Computed values

Formula	Symmetry	System	Theory	Remark	Result
ScI₂* → ScI* + I* on the Sc/Si-terminated ScSi(010) surface (lattice constants c < a < b)	-	-	rev-vdW-DF2	this method missed its lab check	E_a from the adsorbed reactant 0.93 eV
the gas-phase protolysis W(NH2)3F3 + NH3 → W(NH2)4F2 + HF	-	-	PBE0-D3(BJ)//ωB97X-D3(BJ)	the same calculation in ωB97M-V missed its lab check on transition metals' reaction enthalpies	molar reaction enthalpy Δ_rH at T = 298 K 84.0 kJ/mol
Ti at the Σ5 (001) twist grain boundary in fcc Cu	-	substituting for Cu, 3.13 solute atoms per nm²	PBEsol + Landauer transport	the same calculation in r2SCAN missed its lab check on pure metals' clean boundaries; what a magnetic solute adds depends strongly on the functional; the functionals differ on the solute's moment; may not be converged; its magnetic state is unsure	excess specific resistance relative to the clean boundary 0.552 fΩ m²; RA product 0.712 fΩ m²; ⟨R⟩, average electron reflection probability 44.1 %; G/A (Landauer) 0.6198 ×10¹⁵ S/m²
amorphous Ga-Zn oxide (Ga:Zn = 5:1)	-	O atom (bonded to 3 Ga at 1.85 to 1.91 Å), defect-free, quenched sample 8	HSE06 on r2SCAN geometries	such values missed their lab check; a learned potential made the glass	oxygen-17 quadrupolar coupling C_Q 6.53 MHz
HfO2	Pca21	Sr on Hf's site, net spin 1 μB at charge +1 and 0 μB at charge 0	HISS	the same atoms are lower as another defect; this method missed its lab check	(+1/0) defect level above the top of the valence band 1.21 eV; donor ionization energy (+1/0) 5.76 eV
a-InZnO (In:Zn = 1:3)	-	metal atom (of those within 4 Å) whose 1s level changes most at an O vacancy (charge +2)	LAK ΔSCF on r2SCAN geometries	not checked against measurements; a learned potential made the glass; some sites include a lasting rearrangement of the glass	Zn 2p binding energy shift scatter (1σ, 31 sites where the selected atom is Zn) 0.26 eV
scandium and vanadium co-doped HfO₂, monoclinic P21/c polymorph, 3.12% and 3.12% of cation sites respectively	-	stress-free, one quasi-random Hf30ScVO64 cell	r2SCAN+rVV10	not checked against measurements	Hill bulk modulus, B_H 175 GPa; modulus of rigidity (Hill average) 96 GPa
amorphous Ga-Zn oxide (Ga:Zn = 1:1)	-	Ga atom (bonded to 4 O; 2.40 Å from the defect) at interstitial H (charge +1; as a hydroxyl; nearest metals Ga at 2.4 Å, Zn at 2.6 Å, Zn at 2.9 Å, Ga at 3.2 Å and Zn at 3.2 Å)	DFT (r2SCAN)	such values missed their lab check; a learned potential made the glass; includes a lasting rearrangement of the glass	nuclear quadrupole coupling constant C_Q of ⁷¹Ga -16.2 MHz; asymmetry parameter of the nuclear quadrupole interaction 0.27
bare CoSi2(111), ending in a Si-Co-Si trilayer	-	ordered monolayer of the amine C12H27N (R-NH2 → RNH2*, R = dodecyl), 4.1 molecules per nm², 2 per cell	optB88-vdW on rev-vdW-DF2 geometries	this kind of calculation missed its lab check; such changes were mostly too negative; noisy by about 0.05 eV; not every molecule is bonded to the surface	overlayer-induced change in work function ΔW -2.40 eV
amorphous Ga2O3	-	O atom (neighbours Ga at 1.83 Å (which has 4 O), Ga at 1.87 Å (4 O), Ga at 1.91 Å (5 O); 3.2 Å from the defect) at an O vacancy (charge +2; the missing O was bonded to 3 Ga; nearest metals Ga at 1.8 Å, Ga at 2.1 Å, Ga at 2.4 Å, Ga at 2.8 Å and Ga at 3.3 Å), 1 eV broadening, energy scale calibrated to ZnO's measured peak	r2SCAN with a full core hole	not checked against measurements; a learned potential made the glass; the structure isn't a minimum in HSE06; includes a lasting rearrangement of the glass	O K-edge XAS peak cross-section (1st of 2 peaks) 1.23 Mb; peak absorption cross section at the oxygen K edge (2nd peak out of 2) 0.74 Mb
cubic Y2O3	Ia-3	N on O's site next to Si on Y's site, charge +4, C1 symmetry, local vibrational mode: the highest of 6	DFT (r2SCAN)	its lab check passed, but had no case like this	harmonic frequency ω 966 cm-1; ω_harm (defect ²⁸Si → ³⁰Si) 963 cm-1; localised-mode wavenumber in the harmonic approximation for ¹⁵N rather than ¹⁴N on the defect's N site 946 cm-1
a-InZnO (In:Zn = 2:1)	-	O atom (bonded to 4 In; 3.68 Å from the defect) at an O vacancy holding one H (charge +1; as H on metal; the missing O was bonded to 2 In and 1 Zn; nearest metals Zn at 1.8 Å, In at 2.1 Å, In at 2.6 Å, In at 3.7 Å and Zn at 3.8 Å)	DFT (r2SCAN)	such values missed their lab check; a learned potential made the glass; includes a lasting rearrangement of the glass; the sign means little, as η is near 1	oxygen-17 quadrupolar coupling C_Q 1.97 MHz; asymmetry parameter of the nuclear quadrupole interaction 0.98
(Ca, Ti)-codoped w-AlN with Ca on 8.33% and Ti on 8.33% of cation sites	-	(0001) film at -1% biaxial strain, one quasi-random Al40Ca4Ti4N48 cell, uniform polarization reversal through the layered hexagonal structure	r2SCAN+rVV10	not checked against measurements	polarization switching barrier 442.8 meV per formula unit; ΔE between final and initial polarization states, E_final − E_initial, with dopants kept on their original sites 15.1 meV per formula unit; half the switched polarization along c 131.8 μC/cm2
Co(CO)2 adsorbed on Al/Co-terminated CoAl(110) precovered with 13.2 Al per nm²	-	0.91 nm² cell	rev-vdW-DF2	-	smallest bond length between Co of the adsorbate and Al of the surface 2.45 Å; r(Co–C) within the adsorbate 1.75 Å; r(C–O) within the adsorbate 1.17 Å
anatase titanium(IV) oxide	No. 141	vacant Ti site, net spin 0 μB at charge -2 and 1 μB at charge -3, in a metastable form at charge -2	hybrid DFT (HSE06)	one charge is never the lowest (negative U); a lower electronic state was found; such values missed their lab check	E_rel (q = -2, from the q = -3 geometry) 2.48 eV
a-InZnO (In:Zn = 1:2)	-	O atom (neighbours Zn at 1.91 Å (which has 3 O), Zn at 1.95 Å (4 O), Zn at 2.00 Å (4 O), Zn at 2.07 Å (5 O); 2.73 Å from the defect) at an O vacancy (charge 0; the missing O was bonded to 1 In and 3 Zn; nearest metals In at 1.9 Å, Zn at 2.0 Å, Zn at 2.5 Å, Zn at 2.6 Å and Zn at 3.3 Å), 1 eV broadening, energy scale calibrated to ZnO's measured peak	r2SCAN with half a core hole	not checked against measurements; a learned potential made the glass; the structure isn't a minimum in HSE06; includes a lasting rearrangement of the glass	O K-edge XAS peak cross-section (1st of 3 peaks) 1.10 Mb; peak absorption cross section at the oxygen K edge (2nd peak out of 3) 1.05 Mb; O K-edge XAS peak height (absolute cross section, 3rd of 3 peaks) 0.69 Mb
Ti in place of Si at the CSL interface of tetragonal MoSi₂(110) with β-Si₃N₄(0001)	-	substituting on the most open Si site, one solute atom per 0.53 nm², matched at 3:1 surface cells, rotated by 29.9°, Si3N4 strained by 3.1% and 2.8%	DFT (r2SCAN)	not checked against measurements; an idealized interface, with no sites tried inside the Si3N4; the solute relaxes over 1 Å off that site	segregation energy from substitutional solution in the MoSi₂ bulk (negative when the solute is bound) -1.62 eV
rutile GeO2 (P42/mnm) with Ce on 6.25% of the Ge sites (2.2×10²¹ cm⁻³)	-	periodic array of neutral dopants, at the undoped r2SCAN lattice, site symmetry mmm, no spin-orbit coupling	LAK on r2SCAN geometries	not checked against measurements; another form is close in energy, and other methods may prefer it	calculated mean energy of the lowest dopant-induced gap band relative to the valence-band maximum 2.79 eV; calculated lower edge of the lowest in-gap impurity band relative to the VBM 2.79 eV; calculated top of the lowest impurity band in the gap above the valence band edge 2.80 eV; lowest in-gap IB filling 0.0 %; cerium share of the lowest impurity-derived band in the band gap 99 %; projection onto Ce's neighbours of the lowest-lying in-gap impurity band 0.0 %
MoC	P-6m2	F trapped at a vacancy of C, F next to 6 Mo and 8 C	DFT (r2SCAN)	-	F Bader charge -0.78 e; F Bader volume 8.1 Å^3
otherwise H-covered InN(0001)	-	reaction OH* + H* → O* + H2(g) (elimination from an adsorbed fragment; the group's H leaves with the other site's H) at two neighbouring top atoms (In-OH and In-H), H on three top atoms in four, 1.30 nm² cell	transition-state theory on r2SCAN+rVV10	not checked against measurements; the surface rearranged as it relaxed	log k (base 10, s⁻¹), 400 °C 3.3; log k (base 10, s⁻¹), 550 °C 5.0; log k (base 10, s⁻¹), 700 °C 6.2
4H-carborundum	-	P-O pair (P_Si–Oᵢ), 4H polytype, charge -1, Cs symmetry, local vibrational mode: the 3rd highest of 5, in a phonon gap	DFT (r2SCAN)	its lab check passed, but had no case like this	harmonic frequency ω 661 cm-1; wavenumber ν̃ in the harmonic approximation (C-13 rather than C-12 at a site 1.88 Å away from the defect's P) 647 cm-1
fluorinated m-ZrO₂(1̄11) with 18.0 F/nm²	-	reaction Zr(CH3)2* + 2 F* → Zr vacancy + ZrF2(CH3)2(g) at a top Zr atom (originally bonded to 6 F; already out on the surface, 6.4 Å from its lattice site), in a rebuilt form of the surface, 1.33 nm² cell	r2SCAN+rVV10	not checked against measurements; includes a rearrangement of the surface; the surface has many rebuilt forms, and lower ones may exist; the surface is metastable, as it has a lower form	energy required for desorption of the etch product 2.26 eV
amorphous InGaZnO_x (In/Ga/Zn molar ratio 5/1/6)	-	In atom (with a share of the trapped electrons; neighbours O at 2.11, 2.16, 2.22, 2.34 and 2.42 Å; nearest metal In at 2.90 Å; 2.87 Å from the defect) at interstitial H (charge -1; as a hydroxyl; nearest metals Zn at 2.3 Å, Zn at 2.4 Å, Zn at 2.5 Å, In at 2.9 Å and Zn at 2.9 Å)	LAK on r2SCAN geometries	such values missed their lab check, which had only other elements; a learned potential made the glass; it may ionize in a larger cell; metals trap two of the electrons, and in HSE06 such forms are almost never as stable as charge +1; includes a lasting rearrangement of the glass	indium-115 quadrupolar coupling C_Q 190 MHz; asymmetry parameter of the nuclear quadrupole interaction 0.61
calcium and tantalum co-doped tetragonal-phase ZrO₂ (P42/nmc), at 6.25% and 12.5% of cation sites, respectively	-	stress-free, one quasi-random Zr26Ta4Ca2O64 cell	HSE06 on r2SCAN+rVV10 geometries	the same calculation in r2SCAN+rVV10 missed its lab check	relative energy (polar Pca2_1 phase = 0) 25.1 meV per formula unit
V_O with added N near the a-HfO₂/a-In₃GaZn₂O₈ interface	-	0.5 Å into the amorphous In3GaZn2O8 from interface 2	HISS	one site in one model; the defect moves or rebonds away from this site; a lower structure may be missing; not checked against measurements	passivation energy with respect to molecular N₂ for E_F at midgap of amorphous In₃GaZn₂O₈ (exothermic < 0) 1.86 eV; reaction energy of passivation by NH₃ with release of 3/2 H₂, Fermi level at midgap of amorphous In₃GaZn₂O₈ (negative = exothermic) 3.09 eV
near-interfacial H_i defect in a heterostructure of a-Al₂O₃ on bixbyite In₂O₃(001)	-	0.4 Å into the amorphous Al2O3 from interface 2, bonded to 1 O at charge +1, bonded to 1 In at charge -1, Fermi level at the VBM of bixbyite In2O3, against H2 molecules	DFT (r2SCAN)	one site in one model; not checked against measurements	formation energy (q = +1) -2.66 eV; formation energy (q = -1) 4.24 eV
SiH₂N(C(CH₃)(NCH₃))(CH₃)(ads) → SiHN(C(CH₃)(NCH₃))(CH₃)(ads) + H(ads) on NiSi(010) with Ni/Si termination (axes b < a < c)	-	-	r2SCAN+rVV10//rev-vdW-DF2	not checked against measurements	energy change of the surface reaction, each species adsorbed on its own -0.36 eV
Ge-O bond breaking by HF₂⁻(aq) in GeO₂ modeled as a Ge(OH)₃-OGe(OH)₃ cluster	-	2 further explicit waters, etchant at 1 mol/L, associative path	ωB97M-V/SMD//B3LYP-D4	this method missed its lab check	electronic energy of the reactant complex relative to the isolated reactants -73.1 kJ/mol; electronic energy of TS1 (Ge–F bond formation and H transfer) relative to the separated reactants -62.3 kJ/mol; adduct-intermediate electronic energy measured from the reactants at infinite separation -77.8 kJ/mol; E_elec(TS2, Ge–O breaking and H transfer) − E_elec(separated reactants) -62.4 kJ/mol; ΔE_el(separated reactants → product complex) -103.1 kJ/mol
amorphous InGaZnO_x (In/Ga/Zn molar ratio 2/3/1)	-	O atom (neighbours Ga at 2.01 Å (which has 5 O), Ga at 2.03 Å (5 O), In at 2.10 Å (5 O), In at 2.39 Å (6 O)), defect-free, quenched sample 8, 1 eV broadening, energy scale calibrated to ZnO's measured peak	r2SCAN with half a core hole	not checked against measurements; a learned potential made the glass	O K-edge XAS peak cross-section (1st of 4 peaks) 1.34 Mb; peak absorption cross section at the oxygen K edge (2nd peak out of 4) 0.95 Mb; O K-edge XAS peak height (absolute cross section, 3rd of 4 peaks) 0.83 Mb; O K-edge NEXAFS peak height (absolute cross section, 4th of 4 peaks) 0.46 Mb
Ge–H bond oxidation in GeH₃-H by aqueous ClO⁻	-	3 further explicit waters, etchant at 1 mol/L, one-step oxidation	DLPNO-CCSD(T)/CBS//B3LYP-D4 plus ωB97M-V/SMD solvation	this method missed its lab check; B3LYP-D4 and ωB97M-V disagree, so the saddle may be misplaced; only the oxidant's O transfer was searched, and its Cl transfer may be much faster; ωB97M-V's barriers for Ge and SiGe are far above those from measured etch rates	Gibbs free energy barrier at 25 °C (largest rise from the reactants or any preceding minimum) 124.3 kJ/mol; log10 of the Eyring rate constant per bond (s⁻¹) at 25 °C and 1 M etchant -9.0
B1 lead monosulfide	-	Co replacing Pb	r2SCAN+rVV10	-	N_unpaired (q = 0) 3; N_unpaired (q = -1) 2; m_loc(Co), q = 0, PAW-sphere projection 2.45 μ_B; m_loc(Co), q = -1, PAW-sphere projection 1.92 μ_B
SiO₂(101) (α-cristobalite, 4.9 single silanols/nm²)	-	reaction Si-O-H* + Zr(NMe2)4 → Si-O-Zr(NMe2)3* + HNMe2 (next cycle's ligand exchange; following O-H* + SiCl4 → O-SiCl3* + HCl and then O-SiCl3* + H2O → O-SiCl2(OH)* + HCl and then O-SiCl2(OH)* + H2O → O-SiCl(OH)2* + HCl and then O-SiCl(OH)2* + H2O → O-Si(OH)3* + HCl; the grafted Si is bonded to one O of the surface), 1.63 nm² cell	RPBE//r2SCAN+rVV10	not checked against measurements	pre-reaction adsorption energy (negative = energetically favorable) 0.12 eV; final-state energy with the by-product desorbed, referenced to the isolated reactants -0.86 eV; overall reaction energy at the most favourable site found (isolated reactants → isolated products) -0.88 eV; energy of the adsorbed products relative to the separated reactants, prior to desorption -0.79 eV; energy change on desorption of the product molecule (adsorbed → gas) -0.07 eV